First-principles data

- gas-phase reaction Al(CH3CH(CH2)CH3)2(acac) → AlH(CH3CH(CH2)CH3)(acac) + CH3C(CH2)CH3, acac: acetylacetonate: transition-state theory on ωB97M(2)//PBE0-D3(BJ) with Lindemann falloff (remark: the same calculation in ωB97M-V missed its lab check on main-group rates) common logarithm of the gas-phase rate coefficient in s⁻¹ at 300 °C, N2 pressure 100 Pa -5.4
- bare Mo(110), reaction RuO4 → Ru* + O* + O* + O* + O*, 1.12 nm² cell: r²SCAN+rVV10 Bader net atomic charge of the reacting Mo at the saddle point 0.44 e, Bader net atomic charge of the reacting Ru at the saddle point 1.78 e
- gas-phase reaction Ti(NCO)4 → Ti(NCO)3 + NCO: CCSD(T)//PBE0-D3(BJ) (remark: not checked against measurements) bond strength as the dissociation enthalpy at T = 298 K 407.3 kJ/mol
- Al(CH3)2F* on Al-terminated Al3Ta(110): rev-vdW-DF2 (remark: this method missed its lab check on binding energies) ΔG_ads (harmonic approximation, 200 °C, 10 Pa) -0.14 eV, ΔG_ads (harmonic approximation, 300 °C, 10 Pa) 0.15 eV, ΔG_ads (harmonic approximation, 400 °C, 10 Pa) 0.43 eV
- model 2 of the SiO2/Si(001) interface, O atom (bonded to 2 Si at 1.61 to 1.65 Å with an angle of 149°; 3.4 Å from the defect's centre; 0.6 Å into the amorphous SiO2 from the interface) at a Si dangling bond (backed by three Si, a centre of the Pb family) (charge -1; 0.9 Å into the Si from the interface) in a stack: r²SCAN ΔSCF on HSE06 geometries (remark: atoms' shifts narrowly missed their lab check; one small model of the interface) ΔE_B(O 1s) relative to the same atom in the defect-free system -0.63 eV
- a-InGaZnO4 (cooling rate 270 K/ps), O atom (of a hydroxyl; neighbours In at 2.17 Å (which has 6 O), In at 2.19 Å (3 O); H at 1.048 Å; 1.05 Å from the defect) at interstitial H (charge -1; as a hydroxyl; nearest metals Ga at 2.2 Å, In at 2.6 Å, In at 2.6 Å, Zn at 2.9 Å and In at 3.4 Å): HSE06 on r²SCAN geometries (remark: such values missed their lab check; a learned potential made the glass; it may ionize in a larger cell; metals trap two of the electrons, and in HSE06 such forms are almost never as stable as charge +1) ¹⁷O quadrupole coupling C_Q (eQV_zz/h) 3.51 MHz, EFG asymmetry parameter η 0.73
- gas-phase dissociation RhCp(C2H4)2 → RhCp(C2H4) + C2H4: PBE0-D3(BJ)//ωB97X-D3(BJ) (remark: not checked against measurements) bond dissociation energy at 0 K 1.73 eV
- gallium(III) arsenide in F-43m, 1/2[1-10](111) slip, on the shuffle plane, electron density n_e = 2×10²⁰ /cm³ (free carriers): LDA on r²SCAN geometries (remark: not checked against measurements) unstable stacking energy, atoms relaxed only perpendicular to the fault plane 1144 mJ/m²
- hydroxylated monoclinic ZrO2(-111), with 4.5 bridging OH per nm², reaction O-H* + MoCl5 → O-MoCl4* + HCl at a full inhibitor layer of acetic acid (bound by AcOH + OH* → C2H3O2* + H2O; 4.5 per nm²), less one molecule per cell,, 1.33 nm² cell: r²SCAN+rVV10 (remark: an unconfirmed saddle) length of the reacting H–Cl bond in the transition-state structure 2.08 Å, length of the reacting Mo–O bond in the transition-state structure 1.96 Å, length of the reacting O–H bond in the transition-state structure 1.01 Å, length of the reacting Mo–Cl bond in the transition-state structure 3.69 Å
- Ti(NMe2)4 adsorbed on hydroxylated hexagonal La2O3(0001), with 10.0 OH per nm², associative (non-dissociative) adsorption at 0.83 nm⁻²: r²SCAN+rVV10 in VASP (remark: not checked against measurements; one of several forms of this termination; the surface is metastable, as it has a lower form) energy of adsorption, negative when adsorption is favorable -1.28 eV
- amorphous In-Ga-Zn oxide (In:Ga:Zn = 3:1:2), O atom (bonded to 2 Ga and 2 Zn; 3.48 Å from the defect) at interstitial H (charge -1; as a hydroxyl; nearest metals Zn at 2.5 Å, Ga at 2.9 Å, In at 2.9 Å, Ga at 2.9 Å and In at 3.0 Å): LAK on r²SCAN geometries (remark: such values missed their lab check; a learned potential made the glass; it may ionize in a larger cell; metals trap two of the electrons, and in HSE06 such forms are almost never as stable as charge +1; the sign means little, as η is near 1) ¹⁷O quadrupole coupling C_Q (eQV_zz/h) -2.69 MHz
- Co(CH3C(O)CHC(CH2)O)(acac) adsorbed on Al/Co-terminated CoAl(110), acac: acetylacetonate: r²SCAN+rVV10//rev-vdW-DF2 (remark: the same calculation in rev-vdW-DF2 missed its lab check; the program warned about an electronic state; the slab's lower magnetic state isn't used) formation energy w.r.t. Co(s) + CH4(g) + H2O(g) + H2(g) 9.68 eV
- cyclo[C(C(C)(CH3))CHCHC(CH2)CHCH]* + O* → cyclo[C(C(C)(CH3))CHCC(CH2)CHCH]* + OH* on Ru(0001): optB88-vdW//rev-vdW-DF2 (remark: not checked against measurements) ΔE_rxn (species adsorbed separately) 1.12 eV
- amorphous Al2O3 on amorphous InGa3Zn2O8, O atom (bonded to 1 H at 0.99 Å, 1 Ga at 1.96 Å, 1 Zn at 2.24 Å and 1 In at 2.47 Å; bonded to the added H; 4.0 Å into the amorphous InGa3Zn2O8 from the interface) at W on Ga's site with added H (charge +4; 2.8 Å into the amorphous InGa3Zn2O8 from the interface) in a stack: HSE06 ΔSCF (remark: atoms' shifts narrowly missed their lab check; one small model of the interface; includes a wider rearrangement of the stack; a lower structure may be missing) ΔE_B(O 1s) relative to the same atom in the defect-free system 2.27 eV
- H-covered AlN(000-1), reaction InCH3(g) → InCH3* (adsorption of a growth species), H on three top atoms in four, 1.00 nm² cell: HSE06-D3(BJ)//r²SCAN+rVV10 (remark: not checked against measurements) adsorption energy (negative if bound) -1.34 eV
- dissociation of H from adsorbed BHOC(CH3)(CHC(CH3)(O)), leaving BOC(CH3)(CHC(CH3)(O))* with H* also adsorbed, at Cu(111): RPBE//rev-vdW-DF2 activation energy (E_a) relative to the adsorbed reactant state 0.18 eV